Calculated properties

GeSi₃O₈ [Immm], (010) face, 9.1 Å film / GGA-PBE / computed electronic band gap: 2.85 eV